RPBE on r²SCAN geometries predicts that one impact of a neutral 6.8 eV Xe atom on clean (111) surface of platinum (incident angle 45° (0° = normal), undeflected path 1.59 Å from one Pt and 1.69 Å from a second, both in the topmost layer, sample at 0 K, frame with the highest force on the projectile) (remark: not checked against measurements; one trajectory, not a mean) has a potential energy relative to the slab at rest and the projectile at infinity of 3.22 eV.